Computed values

Q: What does rigid-ion Morse (force field) give for Ca$_2$MnO$_3$ [P-3m1]?
A: The elastic modulus C$_{44}$ is 82.63 GPa, the isotropic Poisson ratio (VRH) is 0.274, the speed of sound (longitudinal, polycrystalline) is 7.225 km s⁻¹, the speed of sound (shear waves, polycrystal) is 4.034 km s⁻¹ and the θ$_D$^el is 572.3 K.